First-principles data

## Ti$_2$Cl$_3$I$_3$ (space group Pm), +1.5% uniaxial strain along [010]
PBE+D3(BJ) results
remark: doubtful
density of states within about 0.2 eV of the Fermi energy: 0.461 states/eV per atom

## In$_2$Ga$_3$P$_5$ (space group C2)
PBE results
electron band mass: 0.07 mₑ

## GeSi$_3$O$_8$ (space group C2/m), -1% biaxial strain in the (100) plane
PBEsol results
longest O bond length in the first coordination shell: 1.896 Å
strain component in the direction normal to (100): 1.003 %

## Cd2I3Cl (space group R-3m), -0.8% biaxial strain in the (0001) plane
PBE+D3(BJ) results
theoretical energy gap: 1.9 eV

## zinc tungstate (space group P2/c), -2% biaxial strain in the (100) plane
PBE results
theoretical energy gap: 2.9 eV

## TiO2 (space group Fd-3m), -1.6% uniaxial strain along [001]
PBE results
remark: without LO-TO splitting
maximum zone-center phonon frequency (no LO-TO splitting): 973 1/cm
observed: unstrained TiO2 (rutile, P42/mnm): highest zone-centre phonon = 826 cm⁻¹ (single crystal, B2g mode)

## Ge$_3$C (space group P$\bar{4}$m2), +2% uniaxial strain along [100]
PBE results
density of states within about 0.2 eV of the Fermi energy: 0.127 states/eV per atom
elastic strain energy: 2.461 meV/atom
σ$_{uniaxial}$ (tensile > 0): 2.500 GPa

## Mg$_2$CrAg$_5$C$_2$ (space group P4/mbm)
PBE results
volume per atom: 16 Å³/atom